{"formula": "reaction Mo(PhEt)* → Mo* + PhEt* on Mo(110) precovered with 8.0 O per nm²", "case": "1.12 nm² cell, PhEt: ethylbenzene", "xc": "r2SCAN+rVV10//rev-vdW-DF2", "remark": "the same calculation in rev-vdW-DF2 missed its lab check on clean surfaces' barriers; the clean surface was searched harder than the layer; only an estimate, as no saddle converged; it binds differently on the clean surface", "energy of the transition state less that on the clean surface, both relative to the gas [eV]": 2.74}
{"formula": "reaction Ru(C2H5)Cp(CO)2* → Ru(C2H4)Cp(CO)2* + H* on Ru(0001) precovered with 10.1 O per nm²", "case": "1.59 nm² cell", "xc": "rev-vdW-DF2", "remark": "this method missed its lab check on clean surfaces' barriers; it binds differently on the clean surface", "energy of the transition state less that on the clean surface, both relative to the gas [eV]": 1.71}